Calculated properties

Calculations on the (110) surface plane of ZnCo$_{2}$Ge in P4/mmm, No. 123 (film thickness 8.0 Å) with HSE yield an electron work function of 4.7 eV.